r²SCAN with semicore states run on a-InGaZnO4 at a low density of 4.75 g/cm³, In atom (bonded to 4 O at 2.01 to 2.10 Å), quenched structure 2, no defects (remark: such values missed their lab check, which had only other elements; a learned potential made the glass) finished: ¹¹⁵In quadrupolar coupling constant C_Q = -132 MHz
r2SCAN meta-GGA run on In2O3 in the amorphous state, In atom (bonded to 6 O at 2.15 to 2.42 Å), quenched structure 4, no defects (remark: such values missed their lab check, which had only other elements; a learned potential made the glass) finished: ¹¹⁵In quadrupolar coupling constant C_Q = 123 MHz, EFG asymmetry parameter η = 0.70
LAK on r²SCAN geometries run on amorphous phase of In-Ga-Zn-O with 4:1:1 cation stoichiometry, In atom (bonded to 5 O; 3.21 Å from the defect) at an O vacancy holding two H (charge +2; as one H on metal and a hydroxyl; the missing O was bonded to 2 In, 1 Ga and 1 Zn; nearest metals In at 1.6 Å, Ga at 2.4 Å, In at 2.5 Å, Zn at 2.8 Å and In at 3.7 Å) (remark: such values missed their lab check, which had only other elements; a learned potential made the glass) finished: ¹¹⁵In quadrupolar coupling constant C_Q = 283 MHz
HSE06 on r²SCAN geometries run on amorphous In-Ga oxide (In:Ga = 1:1), In atom (with a share of the trapped electrons; neighbours O at 2.16, 2.17 and 2.32 Å; nearest metal In at 2.93 Å; 1.85 Å from the defect) at an O vacancy (charge 0; the missing O was bonded to 2 In and 1 Ga; nearest metals In at 1.8 Å, In at 2.3 Å, Ga at 3.0 Å, Ga at 3.1 Å and Ga at 3.3 Å) (remark: such values missed their lab check, which had only other elements; a learned potential made the glass) finished: ¹¹⁵In quadrupolar coupling constant C_Q = -381 MHz, EFG asymmetry parameter η = 0.79
LAK on r²SCAN geometries run on amorphous phase of In-Ga-Zn-O with 1:1:2 cation stoichiometry, In atom (with a share of the trapped electrons; neighbours O at 2.13, 2.16, 2.22 and 2.28 Å; nearest metal In at 2.94 Å; 2.8 Å from the defect) at interstitial H (charge -1; as a hydroxyl; nearest metals Zn at 2.3 Å, In at 2.5 Å, In at 2.8 Å, Zn at 2.8 Å and Ga at 3.1 Å) (remark: such values missed their lab check, which had only other elements; a learned potential made the glass; it may ionize in a larger cell; metals trap two of the electrons, and in HSE06 such forms are almost never as stable as charge +1; includes a lasting rearrangement of the glass) finished: ¹¹⁵In quadrupolar coupling constant C_Q = 172 MHz, EFG asymmetry parameter η = 0.32
LAK on r²SCAN geometries run on amorphous In-Ga oxide (In:Ga = 3:1), In atom (bonded to 6 O at 2.14 to 2.29 Å), defect-free, quenched sample 3 (remark: such values missed their lab check, which had only other elements; a learned potential made the glass) finished: ¹¹⁵In quadrupolar coupling constant C_Q = -170 MHz
LAK on r²SCAN geometries run on amorphous phase of In-Ga-Zn-O with 2:1:1 cation stoichiometry, In atom (bonded to 5 O and 1 H; to 6 O without the defect; 1.98 Å from the defect) at an O vacancy holding one H (charge -1; as H on metal; the missing O was bonded to 2 In and 2 Zn; nearest metals Zn at 1.5 Å, In at 2.1 Å, In at 2.2 Å, Zn at 2.4 Å and In at 3.4 Å) (remark: such values missed their lab check, which had only other elements; a learned potential made the glass; it may ionize in a larger cell; metals trap two of the electrons, and in HSE06 such forms are almost never as stable as charge +1) finished: ¹¹⁵In quadrupolar coupling constant C_Q = -125 MHz
r2SCAN meta-GGA run on amorphous phase of In-Ga-Zn-O with 10:1:1 cation stoichiometry, In atom (bonded to 6 O; 2.75 Å from the defect) at interstitial H (charge +1; as a hydroxyl; nearest metals In at 2.5 Å, In at 2.7 Å, Ga at 2.7 Å, In at 2.8 Å and In at 2.9 Å) (remark: such values missed their lab check, which had only other elements; a learned potential made the glass; includes a lasting rearrangement of the glass) finished: ¹¹⁵In quadrupolar coupling constant C_Q = 187 MHz, EFG asymmetry parameter η = 0.49